clean In2O3(111) (bixbyite, space group Ia-3), C atom (bonded to 3 H and C; C-C 1.52 Å) of intact adsorbed iPrOH, adsorbed at an areal density of 0.56/nm² by r2SCAN ΔSCF on r2SCAN+rVV10 geometries (remark: not checked against measurements) => core-level C 1s binding-energy shift (relative to C bonded to 3 H and C in gaseous iPrOH, 1.52 Å from its heavy neighbour) -0.56 eV, initial-state part of the C 1s shift (relative to C bonded to 3 H and C in gaseous iPrOH, 1.52 Å from its heavy neighbour) 0.57 eV, final-state (screening) part of the C 1s shift (relative to C bonded to 3 H and C in gaseous iPrOH, 1.52 Å from its heavy neighbour) -1.13 eV
InGaZnO4 in the amorphous phase, In atom (with a share of the trapped electrons; neighbours O at 2.08, 2.17 and 2.26 Å; nearest metal Ga at 2.64 Å; 1.57 Å from the defect) at an O vacancy with one H 2.2 Å away (charge -1; as H on metal; the missing O was bonded to 1 In, 1 Ga and 1 Zn; the metals nearest to the vacant site are In at 1.6 Å, Ga at 1.7 Å, Zn at 2.5 Å, Zn at 2.7 Å and Ga at 3.7 Å) by DFT (r2SCAN) (remark: a learned potential made the glass; metals trap two of the electrons, and in HSE06 such forms are almost never as stable as charge +1) => gain of s electrons in the atom's sphere (relative to the same atom without the defect) 0.14
2H-MoS2, C at the S position paired with W at the Mo position (C_S–W_Mo), 2H polytype, at the measured lattice, charge -1, Cs symmetry, local vibrational mode: the 3rd highest of 3 by RPBE => harmonic wavenumber 575 cm-1
CH adlayer on Al-terminated Ni2Al3(10-11), slab area 1.21 × 10⁻¹⁴ cm² per cell by RPBE//rev-vdW-DF2 (remark: not checked against measurements; the surface itself rearranges) => mean formation energy per adsorbate (9.9 per nm², against CH4(g) and H2(g)) 1.63 eV, mean formation energy per adsorbate (10.8 per nm², against CH4(g) and H2(g)) 1.81 eV
Ta3N5 glass, reaction Ta-N + CH3OH → Ta-OCH3 + H-N of one molecule with one Ta-N bond, single reaction site picked for a low TS: breaking bond 1.98 Å, first shell of attacked Ta 5 N, first shell of leaving N 3 Ta, angles to the bond at leaving atom 95° and 159° by rev-vdW-DF2 on r2SCAN+rVV10 geometries (remark: the same calculation in r2SCAN+rVV10 missed its lab check on reaction energies; a learned potential made the glass; the search is unsure in glasses with a metal; the attacked bond doesn't fully break) => reaction energy (from the free gas and the empty glass, negative if favourable) 0.76 eV
AlInSeTe2 monolayer (α-In2Se3 type, Te-Al-Se-In-Te bottom to top), the polar form is the one with its fourfold metal below, uniform polarization reversal at fixed lattice, at the transition state by r2SCAN+rVV10 (remark: not checked against measurements) => longest In-Te distance (In with 4 neighbors) 2.82 Å
monoclinic ZrO2 [P2_1/c, no. 14], Hf at the Zr position paired with La at the Zr position (Hf_Zr–La_Zr), charge 0, spin 1/2, about C1 symmetry, nucleus: O with 1 Hf at 2.04 Å, 1 O at 2.11 Å, 1 Zr at 2.12 Å and 1 La at 2.38 Å, with the most spin by hybrid DFT (HSE06) (remark: a lower, rearranged state exists) => isotropic ¹⁷O hyperfine coupling a -57.0 MHz, axial ¹⁷O hyperfine coupling b (A∥ = a + 2b) -78.8 MHz, quadrupole coupling eQVzz/h of ¹⁷O -7.96 MHz, field-gradient asymmetry η 0.31, net spin on the atom (in its Voronoi cell) 0.477 electrons, net s spin on the atom (in its PAW sphere) 0.010 electrons
c-Si, substitutional In dopant paired with a Cr interstitial defect (In_Si–Cr_i), charge 0, spin 5/2, about C3v symmetry, nucleus: Si with 4 Si at 2.32 to 2.36 Å, 4.82 Å from the atom with the most spin, mean of 3 alike by DD-PBE0 on HSE06 geometries => net spin on the atom (in its Voronoi cell) 0.020 electrons
4H-SiC [P63mc], Mn on Si's site, 4H polytype, quasi-cubic (k) Si site, charge -1, 4 unpaired electrons, no free-carrier scattering, 1e20 defects/cm³ by PBEsol (partly with r2SCAN force constants) + T-matrix and Boltzmann transport (remark: the same calculation in r2SCAN missed its lab check on dopants that give free carriers; leaves out scattering by the defect's spin or reorientation; rough, as its electronic state depends on the k-points; rough, as an atom is too loosely held to be harmonic; sensitive to a small gap between the defect's levels) => mean phonon-defect scattering rate from the mass change alone (2 THz) 0.082 ns⁻¹, mean phonon-defect scattering rate from the mass change alone (3 THz) 0.48 ns⁻¹, mean phonon-defect scattering rate from the mass change alone (4 THz) 1.9 ns⁻¹, mean phonon-defect scattering rate from the mass change alone (6 THz) 25 ns⁻¹, mean phonon-defect scattering rate from the mass change alone (8 THz) 83 ns⁻¹, mean phonon-defect scattering rate from the mass change alone (12 THz) 39 ns⁻¹
AlF3, F primary knock-on atom (PKA), α-AlF3, 2-fold coordinated by Al, 176-atom supercell at 0 K, recoil along [0.7 0.3 -1 0.95], 28° from the nearest bond direction, impact parameter 0.8 Å to the F atom 5.0 Å ahead, single trajectory at 42.8 eV recoil energy by r2SCAN molecular dynamics => number of vacant Al sites left 0.00, number of vacant F sites left 1, number of atoms left out of place (interstitial, shifted or on another element's site) 2, number of atoms that took a like atom's site 0.00, final distance of the struck atom from its site 4.0 Å
SiO2/Si(001) interface (model 2), Si dangling bond (backed by three Si, a model of the Pb1 centre) near the interface, 1.1 Å into the Si from interface 2, total charge 0, reaction: Si• + H2O → Si-OH + H by RPBE (remark: one path at one site in one model; the released atom ends up bonded, not free; not checked against measurements) => forward barrier 0.67 eV, reverse barrier 0.56 eV, reaction energy (final less initial state) 0.10 eV
hydroxylated monoclinic HfO2(-111) slab carrying 2.3 bridging and 2.3 terminal OH groups per square nanometer, band of the rock of CH3 bonded to C (mixed with the rock of CH2 bonded to two C; twist of CH2 bonded to two C; one mode per cell) at the reacting site after the step O-H* + Ru(EtCp)(dmpd) → O-Ru(EtCp)* + Hdmpd (dmpd = 2,4-dimethylpentadienyl), computational cell 1.3 nm² in area by r2SCAN+rVV10 (remark: not checked against measurements; the product may have lower forms) => infrared intensity (per cell, field normal to the surface) 0.1 km/mol
rutile GeO2 (P42/mnm) with Sb on 2.08% of the Ge sites (7.5×10²⁰ cm⁻³), periodic array of neutral dopants, at the undoped r2SCAN lattice, no spin-orbit coupling by TASK on r2SCAN geometries (remark: not checked against measurements) => dopant scattering potential for electrons (rms matrix element times cell volume, between states 0.62 Å⁻¹ apart and 1.07 eV from the band edge) 140 eV Å³
transition state of the gas-phase oxidative addition RhCp + H2S → RhHCp(SH), triplet PES by ωB97X-D3(BJ) => magnitude of the imaginary frequency 603 cm-1, total Hirshfeld charge on the first reactant's atoms 0.09 e, net spin population on the first reactant's atoms 1.73
a Ga dangling bond (backed by three N) with Si in place of the Ga near the interface of Si3N4 on the polar faces of GaN, 0.6 Å into the GaN from interface 1, the Ga face, (0001), of GaN against Si3N4 by HISS (remark: one site in one model; the same calculation in HSE06 missed its lab check) => transition level above valence band of GaN (+2/+1) 2.05 eV, transition level above valence band of GaN (+1/0) 2.82 eV
TaN [Fm-3m] by RPBE on rescaled r2SCAN geometries (remark: not checked against measurements) => bulk ballistic conductance per area at 300 K (along [111]) 1.66 ×10¹⁵ S/m²
an extra Au atom in hydrogenated amorphous silicon carbonitride (SiCN:H) with 39% H, Fermi level at mid-gap by r2SCAN+rVV10 on r2SCAN geometries (remark: not checked against measurements; the glass is a bond-switching model; no lower charge was tried) => most stable charge state -1 e
low quartz (SiO2), Al at the Si position paired with a Li interstitial defect (Al_Si–Li_i), charge +1, spin 1/2, about C1 symmetry, nucleus: Si with 4 O at 1.60 to 1.64 Å, 3.85 Å from the atom with the most spin by hybrid DFT (HSE06) (remark: HSE06, which gave the structure, may spread the hole too far; the isotropic part lacks core polarization) => principal ²⁹Si hyperfine value (smallest in size) 3.91 MHz, principal ²⁹Si hyperfine value (middle in size) 5.31 MHz, principal ²⁹Si hyperfine value (largest in size) 5.46 MHz
Mg3CdTe4 [P-43m], K on Cd's site, an ordered alloy by DD-RSH-CAM => distance from the K atom to its nearest neighbour, Te (charge +2) 3.12 Å, displacement of the K atom from the lattice site (charge +2) 1.17 Å, distance from the K atom to its nearest neighbour, Te (charge +1) 3.29 Å, displacement of the K atom from the lattice site (charge +1) 0.79 Å, distance from the K atom to its nearest neighbour, Te (charge 0) 3.22 Å, displacement of the K atom from the lattice site (charge 0) 0.46 Å
fluorinated ZnO(10-10) (wurtzite) with F at 11.9 per nm², N atom (bonded to 2 C, and to Zn of the surface) of intact adsorbed pyridine, adsorbed at an areal density of 0.75/nm² by PBEsol ΔSCF on r2SCAN+rVV10 geometries (remark: its lab check passed, but had no case like this; the surface is metastable, as it has a lower form; a bond of the surface opens) => core-level N 1s binding energy (from the vacuum level of the adsorbate-free surface, calibrated to one measured line) 406.50 eV
B1 MgO with 3 substitutional Be on the Mg sublattice per 16-formula-unit supercell, most favorable arrangement found, cell and ions relaxed, space group Cm (No. 8), referred to pseudo-cubic axes a ≤ b ≤ c by r2SCAN+rVV10 (remark: this method missed its lab check) => soft-mode share of the ionic permittivity along b 0.17, soft-mode share of the ionic permittivity along c 0.17
dissociation RuF5* → RuF4* + F* on the mixed Ru/Si-terminated RuSi(110) surface (CsCl structure) precovered with 3.1 N(CH3)2 per nm², slab area 0.97 × 10⁻¹⁴ cm² per cell by RPBE//rev-vdW-DF2 (remark: an adsorbed state may be short-lived; the saddle has no imaginary mode on a rigid slab) => activation barrier from the adsorbed reactant 0.31 eV
cubic Y2O3, vanadium at the Y position, 6-fold O-coordinated Y site, mean distance 2.28 Å, total magnetic moment 1 μB for q = +3 and 0 μB for q = +2 by DD-r2SCAN (remark: such values missed their lab check) => vertical emission energy if radiative (electron capture at charge +3) 4.35 eV
metathesis reaction TaH2Cl3 + AlH3 → TaH3Cl2 + AlH2Cl in the gas phase by collision-limit rate theory on PW6B95-D3(BJ)//ωB97X-D3(BJ) (remark: not checked against measurements; no saddle was found, and the real rate may be far lower; the pair may be trapped as a complex) => log10 of an upper bound on the rate constant in cm³ molecule⁻¹ s⁻¹ (100 °C, high-pressure limit) -9.4, log10 of an upper bound on the rate constant in cm³ molecule⁻¹ s⁻¹ (200 °C, high-pressure limit) -9.3, log10 of an upper bound on the rate constant in cm³ molecule⁻¹ s⁻¹ (300 °C, high-pressure limit) -9.3, log10 of an upper bound on the rate constant in cm³ molecule⁻¹ s⁻¹ (400 °C, high-pressure limit) -9.3